PET-OMat-S (machine-learned potential) gives GaLiS$_2$ [I-42d, tetragonal] a Voigt–Reuss–Hill shear modulus of 23.88 GPa, a Young's modulus (Voigt–Reuss–Hill average) of 60.66 GPa, a C$_{11}$ of 65.18 GPa, a C$_{12}$ of 27.54 GPa, a C$_{13}$ of 36.59 GPa and a C$_{33}$ of 64.99 GPa.
PET-OMat-S (machine-learned potential) gives Ca$_3$Na$_3$P$_2$Sb [P-62m, hexagonal] a Voigt–Reuss–Hill shear modulus of 26.58 GPa, a Young's modulus (Voigt–Reuss–Hill average) of 64.52 GPa, a C$_{11}$ of 69.30 GPa, a C$_{12}$ of 21.76 GPa, a C$_{13}$ of 18.29 GPa and a C$_{33}$ of 83.19 GPa.
PET-OMat-S (machine-learned potential) predicts that InAl3BAs5 [R3m] has a Voigt–Reuss–Hill shear modulus of 35.48 GPa, a Young's modulus (Voigt–Reuss–Hill average) of 90.47 GPa, a C$_{11}$ of 111.6 GPa, a C$_{12}$ of 42.17 GPa, a C$_{13}$ of 37.69 GPa and a C$_{33}$ of 147.5 GPa.
vdW-DF3-opt1 predicts that BaCl$_4$Sr [R-3m, rhombohedral] has a Voigt–Reuss–Hill shear modulus of 13.39 GPa, a Young's modulus (Voigt–Reuss–Hill average) of 35.89 GPa, a C$_{11}$ of 53.54 GPa, a C$_{12}$ of 27.98 GPa, a C$_{13}$ of 30.57 GPa and a C$_{33}$ of 51.82 GPa.
PET-MAD-S 1.6 (machine-learned potential) predicts that Ge$_2$Ru$_3$ [P-3m1, trigonal] has a Voigt–Reuss–Hill shear modulus of 52.55 GPa, a Young's modulus (Voigt–Reuss–Hill average) of 142.9 GPa, a C$_{11}$ of 257.7 GPa, a C$_{12}$ of 152.2 GPa, a C$_{13}$ of 127.9 GPa and a C$_{33}$ of 214.7 GPa.
SevenNet-l3i5 (machine-learned potential) gives Co$_4$GaMoRh$_2$ [P4/mmm, tetragonal] a Voigt–Reuss–Hill shear modulus of 66.38 GPa, a Young's modulus (Voigt–Reuss–Hill average) of 174.1 GPa, a C$_{11}$ of 253.2 GPa, a C$_{12}$ of 97.66 GPa, a C$_{13}$ of 129.0 GPa and a C$_{33}$ of 177.3 GPa.
r2SCAN gives AsIn$_2$Sb [Pmm2, orthorhombic] a Voigt–Reuss–Hill shear modulus of 25.07 GPa, a Young's modulus (Voigt–Reuss–Hill average) of 64.32 GPa, a ν$_H$ of 0.283, a Vickers hardness H$_V$ from an empirical formula of 3.785 GPa, a v$_L$ (polycrystal) of 3.856 km s⁻¹ and a polycrystalline shear wave velocity of 2.121 km s⁻¹.
PET-OMat-S (machine-learned potential) gives Co$_3$GaSc$_2$ [R-3m, rhombohedral] a Voigt–Reuss–Hill shear modulus of 47.30 GPa, a Young's modulus (Voigt–Reuss–Hill average) of 126.4 GPa, a C$_{11}$ of 208.2 GPa, a C$_{12}$ of 92.62 GPa, a C$_{13}$ of 94.76 GPa and a C$_{33}$ of 177.6 GPa.
SevenNet-l3i5+D3(BJ) (machine-learned potential) gives Ca$_2$Cl$_2$FH [P-4m2, tetragonal] a Voigt–Reuss–Hill shear modulus of 27.05 GPa, a Young's modulus (Voigt–Reuss–Hill average) of 69.06 GPa, a C$_{11}$ of 99.42 GPa, a C$_{12}$ of 32.18 GPa, a C$_{13}$ of 39.13 GPa and a C$_{33}$ of 57.44 GPa.
PET-MAD-S 1.6 (machine-learned potential) gives Al$_4$As$_2$NP [P-42m, tetragonal] a Voigt–Reuss–Hill shear modulus of 57.25 GPa, a Young's modulus (Voigt–Reuss–Hill average) of 143.1 GPa, a C$_{11}$ of 148.3 GPa, a C$_{12}$ of 68.73 GPa, a C$_{13}$ of 69.35 GPa and a C$_{33}$ of 145.6 GPa.
MACE-MPA-0 (machine-learned potential) gives LiAgMgSiSe3Te [P1] a Voigt–Reuss–Hill shear modulus of 12.83 GPa, a Young's modulus (Voigt–Reuss–Hill average) of 34.27 GPa, a ν$_H$ of 0.336, a v$_L$ (polycrystal) of 3.529 km s⁻¹, a polycrystalline shear wave velocity of 1.754 km s⁻¹ and a Debye temperature derived from elastic moduli of 196.6 K.
MACE-MPA-0 (machine-learned potential) gives Al$_4$Nb$_4$V$_3$W [P2/m, monoclinic] a Voigt–Reuss–Hill shear modulus of 71.21 GPa, a Young's modulus (Voigt–Reuss–Hill average) of 182.7 GPa, a maximum zone-centre phonon frequency ω$_{max}$ of the modelled cell of 450.9 1/cm, an enthalpy of mixing ΔH$_{mix}$ from the Imma end members NbVAl and NbWAl of 1.347 meV/atom, a ν$_H$ of 0.283 and a v$_L$ (polycrystal) of 5.782 km s⁻¹.
PET-OMat-S (machine-learned potential) gives BiCdInTe [R3m, rhombohedral] a Voigt–Reuss–Hill shear modulus of 13.72 GPa, a Young's modulus (Voigt–Reuss–Hill average) of 35.81 GPa, a C$_{11}$ of 52.19 GPa, a C$_{12}$ of 21.64 GPa, a C$_{13}$ of 17.82 GPa and a C$_{33}$ of 56.58 GPa.
PET-OMat-S (machine-learned potential) predicts that KLiTlSb [R3m] has a Voigt–Reuss–Hill shear modulus of 7.91 GPa, a Young's modulus (Voigt–Reuss–Hill average) of 19.99 GPa, a C$_{11}$ of 35.79 GPa, a C$_{12}$ of 11.05 GPa, a C$_{13}$ of 7.91 GPa and a C$_{33}$ of 14.74 GPa.
SevenNet-0 (machine-learned potential) gives GaHf$_4$N$_2$Zn [P-6m2, hexagonal] a Voigt–Reuss–Hill shear modulus of 55.04 GPa, a Young's modulus (Voigt–Reuss–Hill average) of 145.8 GPa, a C$_{11}$ of 227.9 GPa, a C$_{12}$ of 95.56 GPa, a C$_{13}$ of 107.9 GPa and a C$_{33}$ of 175.4 GPa.
PET-OMat-S (machine-learned potential) predicts that MgCu2In [P4/mmm] has a Voigt–Reuss–Hill shear modulus of 31.77 GPa, a Young's modulus (Voigt–Reuss–Hill average) of 83.79 GPa, a C$_{11}$ of 138.2 GPa, a C$_{12}$ of 33.41 GPa, a C$_{13}$ of 66.33 GPa and a C$_{33}$ of 87.91 GPa.
EAM (force field) predicts that MoTa$_2$ [P4/nmm, tetragonal] has a Voigt–Reuss–Hill shear modulus of 80.61 GPa, a Young's modulus (Voigt–Reuss–Hill average) of 214.6 GPa, a C$_{11}$ of 286.9 GPa, a C$_{12}$ of 169.2 GPa, a C$_{13}$ of 169.8 GPa and a C$_{33}$ of 317.9 GPa.
PBEsol gives KLiAgVTe4 [I-4] a Voigt–Reuss–Hill shear modulus of 4.75 GPa, a Young's modulus (Voigt–Reuss–Hill average) of 13.26 GPa, a C$_{11}$ of 41.13 GPa, a C$_{12}$ of 27.37 GPa, a C$_{13}$ of 17.91 GPa and a C$_{33}$ of 17.78 GPa.
Stillinger-Weber (force field) gives Cd$_3$Hg$_2$Se$_3$Te$_2$ [Cm, monoclinic] a Voigt–Reuss–Hill shear modulus of 21.78 GPa, a Young's modulus (Voigt–Reuss–Hill average) of 56.78 GPa, a maximum zone-centre phonon frequency ω$_{max}$ of the modelled cell of 245.7 1/cm, a ν$_H$ of 0.303, a v$_L$ (polycrystal) of 3.373 km s⁻¹ and a polycrystalline shear wave velocity of 1.792 km s⁻¹.
PET-OMat-S (machine-learned potential) gives Au$_4$HfMn [C2/m, monoclinic] a Voigt–Reuss–Hill shear modulus of 43.64 GPa, a Young's modulus (Voigt–Reuss–Hill average) of 118.2 GPa, a ν$_H$ of 0.354, a v$_L$ (polycrystal) of 3.488 km s⁻¹, a polycrystalline shear wave velocity of 1.659 km s⁻¹ and a Debye temperature derived from elastic moduli of 212.7 K.
PBEsol predicts that Al8AsN7 [F-43m] has a Voigt–Reuss–Hill shear modulus of 89.53 GPa, a Young's modulus (Voigt–Reuss–Hill average) of 228.1 GPa, a C$_{11}$ of 238.4 GPa, a C$_{12}$ of 132.9 GPa, a C$_{44}$ of 127.6 GPa and a maximum zone-centre phonon frequency ω$_{max}$ of the modelled cell of 660.0 1/cm.
LDA gives AlO$_2$SY [P4mm, tetragonal] a Voigt–Reuss–Hill shear modulus of 72.84 GPa, a Young's modulus (Voigt–Reuss–Hill average) of 184.5 GPa, a C$_{11}$ of 262.0 GPa, a C$_{12}$ of 118.1 GPa and a C$_{13}$ of 66.94 GPa.
MACE-MPA-0 (machine-learned potential) gives Al$_3$Ca$_2$InO$_8$ [Pm, monoclinic] a Voigt–Reuss–Hill shear modulus of 64.89 GPa, a Young's modulus (Voigt–Reuss–Hill average) of 168.2 GPa, a maximum zone-centre phonon frequency ω$_{max}$ of the modelled cell of 699.4 1/cm, an enthalpy of mixing ΔH$_{mix}$ from the P21/m end members CaAl$_2$O$_4$ and CaIn$_2$O$_4$ of 49.54 meV/atom, a ν$_H$ of 0.296 and a v$_L$ (polycrystal) of 7.376 km s⁻¹.
PET-MAD-S 1.6 (machine-learned potential) gives As$_2$Ba$_3$Br$_3$PSr$_3$ [Cm, monoclinic] a Voigt–Reuss–Hill shear modulus of 17.11 GPa, a Young's modulus (Voigt–Reuss–Hill average) of 42.74 GPa, a maximum zone-centre phonon frequency ω$_{max}$ of the modelled cell of 217.6 1/cm, an enthalpy of mixing ΔH$_{mix}$ from the R3m end members BaSrPBr and BaSrAsBr of 0.772 meV/atom, a ν$_H$ of 0.249 and a v$_L$ (polycrystal) of 3.464 km s⁻¹.
PBEsol predicts that Ba$_2$O$_7$Sb$_2$ [C2/m, monoclinic] has a Voigt–Reuss–Hill shear modulus of 14.11 GPa, a Young's modulus (Voigt–Reuss–Hill average) of 39.44 GPa, a ν$_H$ of 0.398, a v$_L$ (polycrystal) of 4.159 km s⁻¹ and a polycrystalline shear wave velocity of 1.714 km s⁻¹.
rVV10 gives MoPtS3Te [P3m1] a Voigt–Reuss–Hill shear modulus of 24.68 GPa, a Young's modulus (Voigt–Reuss–Hill average) of 62.70 GPa, a C$_{11}$ of 128.0 GPa, a C$_{12}$ of 32.36 GPa, a C$_{13}$ of 23.42 GPa and a C$_{33}$ of 46.48 GPa.
PET-OMAD-S (machine-learned potential) gives Al$_4$As$_3$InP$_2$ [Imm2, orthorhombic] a Voigt–Reuss–Hill shear modulus of 34.81 GPa, a Young's modulus (Voigt–Reuss–Hill average) of 89.61 GPa, a ν$_H$ of 0.287, a Vickers hardness H$_V$ from an empirical formula of 5.256 GPa, a v$_L$ (polycrystal) of 5.607 km s⁻¹ and a polycrystalline shear wave velocity of 3.064 km s⁻¹.
PBEsol predicts that O$_6$Sc$_2$SrZr [P-3m1, trigonal] has a Voigt–Reuss–Hill shear modulus of 51.08 GPa, a Young's modulus (Voigt–Reuss–Hill average) of 137.6 GPa, a C$_{11}$ of 209.2 GPa, a C$_{12}$ of 110.3 GPa and a C$_{13}$ of 116.4 GPa.
PET-OMat-S (machine-learned potential) gives Al4Zn2Pr2SiGe [No. 38] a Voigt–Reuss–Hill shear modulus of 26.97 GPa, a Young's modulus (Voigt–Reuss–Hill average) of 72.25 GPa, a ν$_H$ of 0.340, a v$_L$ (polycrystal) of 4.579 km s⁻¹, a polycrystalline shear wave velocity of 2.257 km s⁻¹ and a Debye temperature derived from elastic moduli of 280.4 K.
MACE-MPA-0 (machine-learned potential) predicts that Cl$_3$HgIPb$_2$ [Cm, monoclinic] (remark: doubtful: it relaxed to a cell whose proportions differ from the given one's by over 8%) has a Voigt–Reuss–Hill shear modulus of 2.68 GPa, a Young's modulus (Voigt–Reuss–Hill average) of 7.04 GPa, a maximum zone-centre phonon frequency ω$_{max}$ of the modelled cell of 178.3 1/cm, an enthalpy of mixing ΔH$_{mix}$ from the C2/m end members HgPb$_2$Cl$_4$ and HgPb$_2$I$_4$ of 5.228 meV/atom, a ν$_H$ of 0.311 and a v$_L$ (polycrystal) of 1.447 km s⁻¹.
SevenNet-l3i5 (machine-learned potential) predicts that BaF$_4$Pb [P4/mmm, tetragonal] has a Voigt–Reuss–Hill shear modulus of 23.81 GPa, a Young's modulus (Voigt–Reuss–Hill average) of 63.29 GPa, a C$_{11}$ of 93.80 GPa, a C$_{12}$ of 46.02 GPa, a C$_{13}$ of 44.00 GPa and a C$_{33}$ of 100.1 GPa.
PBEsol gives Mg2AgAlSe4 [I-42m] a Voigt–Reuss–Hill shear modulus of 16.18 GPa, a Young's modulus (Voigt–Reuss–Hill average) of 44.10 GPa, a C$_{11}$ of 67.88 GPa, a C$_{12}$ of 47.99 GPa and a C$_{13}$ of 46.72 GPa.